| compound | system | functional | remark | result |
|---|---|---|---|---|
| interface-adjacent H interstitial in the HfO2/GaAs(110) heterostructure | 1.7 Å into the amorphous HfO2 from interface 2, the lower (110) face of GaAs against HfO2, bonded to 1 O at charge +1, bonded to 1 Ga + 1 Hf at charge -1 | r2SCAN | one site in one model; one charge is only metastable; the H stays a proton, with its electrons on the stack's own atoms; the same calculation in HSE06 missed its lab check | trap energy E_T − E_V for the +1/0 transition, with respect to the GaAs valence band 1.27 eV |
| V_As near the interface of coherently strained Al0.25Ga0.75As on GaAs(001) | 0.7 Å from the interface 1 plane, in GaAs, coordinated to 4 Ga | HSE06 | one site in one model; the defect moves or rebonds away from this site; not converged with the cell's size; this method missed its lab check | trap energy E_T − E_V for the -1/-3 transition, with respect to the GaAs valence band 0.97 eV; CTL (-1/-3) depth below the GaAs CBM 0.28 eV; trap energy E_T − E_V for the -1/-3 transition, with respect to the Al0.25Ga0.75As valence band 1.11 eV; CTL (-1/-3) depth below the Al0.25Ga0.75As CBM 0.47 eV |
| Ga dangling bond (backed by two As and one O) with Ge in place of the Ga near the interface of Al2O3 on Ga-terminated GaAs(001) | d = 0.7 Å into GaAs, measured from interface 1 (Al2O3 on the upper, cation-terminated (001) face of GaAs) | r2SCAN | one site in one model; one charge is only metastable; the same calculation in HSE06 missed its lab check | trap energy E_T − E_V for the +2/+1 transition, with respect to the GaAs valence band -0.49 eV; trap energy E_T − E_V for the +1/0 transition, with respect to the GaAs valence band -0.16 eV |
| a P vacancy near the interface of pseudomorphic In0.5Ga0.5P on GaAs(001) | 0.7 Å into the In0.5Ga0.5P from interface 1, at a site bonded to 3 Ga + 1 In | TASK | one site in one model; a metastable level in HSE06; not converged with the cell's size; the same calculation in HSE06 missed its lab check | trap energy E_T − E_V for the -1/-2 transition, with respect to the GaAs valence band 1.21 eV |